MnNiS<sub>2</sub>O<sub>8</sub> in P-3m1 | HSEsol | maximum atom-resolved spin moment 4.568 μB
CsGdS<sub>2</sub> in P6<sub>3</sub>/mmc | PBEsol | maximum atom-resolved spin moment 6.928 μB
Ba2ScIrO6 in Fm-3m | HSE06 | maximum atom-resolved spin moment 1.213 μB
cubic diamond (carbon), Cl at a substitutional site, 1 out of 54 | SCAN | maximum atom-resolved spin moment 0.349 μB
PbFe<sub>2</sub>HfO<sub>6</sub> in Amm2 | PBEsol+U (remark: not the ground state) | maximum atom-resolved spin moment 4.229 μB
CoRhF6 in R-3, (11-20) surface, 5.0 Å film | r2SCAN | maximum atom-resolved spin moment 2.968 μB
SrMn<sub>2</sub>SiGe in Cmcm | optB86b-vdW (remark: doubtful: the result may owe much to the strain of another method's geometry) | maximum atom-resolved spin moment 3.140 μB
HMnNiO<sub>3</sub> in Cmc2<sub>1</sub> | PBEsol | maximum atom-resolved spin moment 3.165 μB
Rb<sub>2</sub>NaMnF<sub>6</sub>, slab cut parallel to the (100) plane, thickness of about 12 Å, with substitution of the outermost F by H | HSE12 | maximum atom-resolved spin moment 3.605 μB
ZrVI<sub>6</sub> in P-31m | LDA (remark: not the ground state; doubtful: the moment doesn't fit the electron count, so bands are partly filled on this k-mesh) | maximum atom-resolved spin moment 2.627 μB
MgFeF<sub>4</sub> in C2/c | AK13 | maximum atom-resolved spin moment 3.775 μB
manganese selenide (MnSe) in P6<sub>3</sub>mc, (10-10) slab, slab thickness = 3.6 Å | PBEsol (remark: not the ground state) | maximum atom-resolved spin moment 4.236 μB
KPO<sub>2</sub>H<sub>2</sub> in C2/c, neutral H vacancy, 24-atom supercell | r2SCAN (remark: doubtful: the result may have an error that comes from the set-up or the analysis) | maximum atom-resolved spin moment 0.132 μB
UNI, two-dimensional (2D) nanosheet | PBEsol | maximum atom-resolved spin moment 1.517 μB
RbKMnF<sub>6</sub> (110) in F-43m, slab thickness = 11.8 Å | r²SCAN+rVV10 | maximum atom-resolved spin moment 2.563 μB
KMnF4 in P21/c, (010) surface, 3.8 Å film | r2SCAN | maximum atom-resolved spin moment 3.346 μB